Calculated properties

Calculations on the reaction Si-O-H* + SiH3(NiPr2) → Si-O-SiH3* + HNiPr2 (next cycle's ligand exchange; following O-H* + SiCl4 → O-SiCl3* + HCl and then O-SiCl3* + H2O → O-SiCl2(OH)* + HCl and then O-SiCl2(OH)* + H2O → O-SiCl(OH)2* + HCl and then O-SiCl(OH)2* + H2O → O-Si(OH)3* + HCl; the grafted Si is bonded to one O of the surface) on α-cristobalite SiO<sub>2</sub>(101) with a single-silanol density of 4.9 nm⁻² (periodic cell with a 1.63 nm² cross section) with r²SCAN+rVV10 yield a vacuum-aligned highest occupied eigenvalue of the initial slab of -7.95 eV, a lowest unoccupied eigenvalue of the slab prior to the step (E<sub>vac</sub> = 0) of -1.39 eV, a highest occupied orbital energy E<sub>HOMO</sub> of the reacted slab (vacuum level at zero, any gaseous product desorbed) of -7.92 eV and an energy of the slab's lowest unoccupied state relative to the vacuum level after reaction and removal of any gas-phase product of -1.68 eV.
Calculations on the reaction N-Zr(C5H5)(NMe2)2* + NH3 + NH3 → N-Zr(C5H5)(NH2)(NMe2)* + HNMe2 + NH3 (co-reactant's ligand exchange; following N-H* + ZrCp(NMe2)3 → N-Zr(C5H5)(NMe2)2* + HNMe2; the grafted Zr is bonded to one NH of the surface) on β-Si<sub>3</sub>N<sub>4</sub>(0001) with respective NH<sub>2</sub> and NH surface densities of 6.0 and 6.0 nm⁻² (periodic cell with a 1.50 nm² cross section) with r²SCAN+rVV10 yield a highest occupied orbital energy E<sub>HOMO</sub> of the reacted slab (vacuum level at zero, any gaseous product desorbed) of -4.44 eV, an energy of the slab's lowest unoccupied state relative to the vacuum level after reaction and removal of any gas-phase product of -0.97 eV and a change in outward dipole moment per cell from the pre-reaction to the post-reaction surface (any gaseous product removed) of -0.08 e Å.